PBEsol at r2SCAN's lattice predicts that the N–N complex (N_O–N_O) in rock salt magnesium oxide (charge +2, D2h symmetry) has a bond length N-N (at the defect) of 1.311 Å.